First-principles data

We ran rev-vdW-DF2 on a neutral S vacancy (next to 3 Hf) in HfNbS4 in P-3m1, trigonal (24 atoms/cell) and found that its density of states within about 0.4 eV of the Fermi level is 0.527 states/eV per atom.